Computed values

When a free-standing 2D crystal of hexagonal SnAt<sub>2</sub> (#186) (thickness of 3 layers) is calculated with DFT (r2SCAN), the calculated band gap is 1.5 eV.

We ran hybrid DFT (HSE06) on FrICl2 (R-3m) and found that its calculated band gap is 3.5 eV.